Compound; System; Method; Remark; Isotropic hyperfine parameter a for ²⁷Al [MHz]; Axial part b of the aluminum-27 hyperfine interaction (A∥ = A_iso + 2b) [MHz]
sapphire (Al2O3); Au atom occupying an Al lattice site, charge +1, spin 1/2, about C1 symmetry, nucleus: Al with 6 O at 1.82 to 2.02 Å, 2.86 Å from the atom with the most spin; PBEsol on HSE06 geometries; the isotropic part lacks core polarization; -6.16; 0.45
AlN; C atom occupying a N lattice site neighboring a C atom occupying a N lattice site, charge -1, spin 1/2, about Cs symmetry, nucleus: Al with 3 N at 1.89 to 1.92 Å and 1 C at 1.92 Å, 1.92 Å from the atom with the most spin, mean of 2 alike; PBEsol on HSE06 geometries; the isotropic part lacks core polarization; 10.1; 4.35